{"formula": "ordered HfSn0.5Si0.5O4", "sg": "I-4m2, no. 119", "xc": "PBE", "energy of formation [eV per atom]": -2.75}
{"formula": "half-Heusler TiPtGe", "xc": "LDA", "energy of formation [eV per atom]": -0.91}
{"formula": "CoV2", "sg": "Fm-3m, no. 225", "xc": "LDA", "energy of formation [eV per atom]": 0.35}
{"formula": "InGa3As3Sb", "sg": "Amm2", "xc": "SevenNet-0 (machine-learned potential)", "energy of formation [eV per atom]": -0.26}
{"formula": "Pb2CaI6", "sg": "P3m1, no. 156", "xc": "SevenNet-l3i5+D3(BJ) (machine-learned potential)", "energy of formation [eV per atom]": -1.26}
{"formula": "PbSiCO", "sg": "P3m1", "xc": "LDA", "energy of formation [eV per atom]": -0.50}
{"formula": "YSc2In2N5", "sg": "Imm2", "xc": "SevenNet-l3i5 (machine-learned potential)", "energy of formation [eV per atom]": -0.98}
{"formula": "MnB2", "sg": "P6/mmm, no. 191", "xc": "PBEsol", "remark": "not the ground state", "energy of formation [eV per atom]": -0.33, "measured": "formation enthalpy = -94.1 kJ/mol, or -0.325 eV/atom (hexagonal, 298.15 K)"}